Formula & Case & Method & Remark & Result \\
\hline
Nb at the coincidence interface of Rh(111) with O-terminated α-quartz SiO2(0001) & one solute atom per 0.81 nm², matched at 13:4 surface cells, rotated by 13.9°, SiO2 strained by -1.5% and -1.5% & RPBE & not checked against measurements; an idealized interface, with no sites tried inside the SiO2; may depend strongly on the coverage & E$_{seg}$ at the most favorable segregation site, relative to a substitutional site in bulk Rh (negative if bound) -2.41 eV \\
Pd segregant at the Ti-terminated Rh(111)/TiN(111) coincidence interface & solute occupying the most compressed Rh site, one per 1.00 nm², surface cells matched 16:13, rotated by 13.9°, TiN strained -0.4% and -0.4% & r²SCAN & not checked against measurements; an idealized interface, with no sites tried inside the TiN & segregation energy relative to a substitutional site in bulk Rh (negative = favorable segregation) -0.12 eV \\